Computed values

| formula | case | theory | remark | result |
|---|---|---|---|---|
| single W adatom on a (1×1) W monolayer on Ru(0001) | - | DFT (PBEsol) | not checked against measurements; the added element's arrangement is assumed | lowest-barrier direction's hop activation energy 0.281 eV |
| amorphous In-Ga-O with In:Ga = 1:5 | O atom (bonded to 1 In and 3 Ga; 3.40 Å from the defect) at interstitial H (charge -1; as H on metal; nearest metals Ga at 1.7 Å, In at 2.0 Å, Ga at 3.1 Å, Ga at 3.2 Å and Ga at 3.2 Å) | LAK on r²SCAN geometries | such values missed their lab check; a learned potential made the glass; usually not the lowest form at this charge; includes a lasting rearrangement of the glass | ¹⁷O QCC (C_Q) -1.88 MHz |
| a 3-atom Pt cluster on Pt(111) | lowest form found, unreacted with the surface | DFT (PBEsol) | the same calculation in r2SCAN+rVV10 missed its lab check | energy released per atom when isolated adatoms aggregate into the cluster (positive if exothermic) 0.42 eV; reaction energy for cluster(N) → cluster(N−1) + isolated adatom, all adsorbed 0.83 eV; energy per metal atom referenced to the bulk phase of the metal 1.00 eV |
| unsupported 6-cation-layer (001) slab cleaved from ferroelectric o-ZrO₂ (Pca21) | polar axis along c, uptake of 1 HCl per face per 27 Å² cell, face polarity as cut | one-shot HSE06 on r²SCAN+rVV10 orbitals and geometries | not checked against measurements; the film left that phase as it relaxed, and what it became depends on the search; sensitive to the arrangement of H; the k-mesh can miss a band edge | surface ionization energy at the positive end of the polarization 7.94 eV; ionization energy of the negative polar surface 8.20 eV; electron affinity E_vac − E_C on the side with positive bound polarization charge 2.81 eV; electron affinity E_vac − E_C on the side with negative bound polarization charge 3.07 eV; calculated energy band gap (counting any surface states) 5.1 eV |
| reaction cyclo[C(CH3)CH2CH2CHCH]* → MeCpH* + H* on Rh(111) | MeCpH: 1-methylcyclopentadiene | harmonic transition-state theory on optB88-vdW//rev-vdW-DF2 | the same calculation in rev-vdW-DF2 missed its lab check on barriers; the saddle is mainly another motion than the bond's breaking | log10 of the forward rate constant in s⁻¹ at 200 °C 8.9; log10 of the forward rate constant in s⁻¹ at 300 °C 9.5; log10 of the forward rate constant in s⁻¹ at 400 °C 10.0; log10 of the reverse rate constant in s⁻¹ at 300 °C, per site at unit coverages 5.6 |
| restructured a-Al₂O₃ with F after substituting 2 F for each of 1.8 O atoms per nm² | cell area 1.11 nm² | rev-vdW-DF2//r²SCAN+rVV10 | a rebuilt layer, which a real surface needn't reach; one patch of a glass that a learned potential made | E_vac(modified) − E_vac(unmodified), each relative to the potential deep in the slab 0.37 eV |
| Br loss from CH₃Br* to give CH₃* and Br* on the Si-terminated (101̄1) facet of hexagonal-phase MoSi₂ | - | harmonic transition-state theory on optB88-vdW//rev-vdW-DF2 | the same calculation in rev-vdW-DF2 missed its lab check on barriers; the surface itself rearranges | log10 of the reverse rate constant in s⁻¹ at 300 °C, per site at unit coverages -9.2 |
| the gas-phase dissociation MoBr2⁻ → MoBr⁻ + Br | - | ωB97M-V//ωB97X-D3(BJ) | not checked against measurements | 0 K dissociation energy 4.57 eV |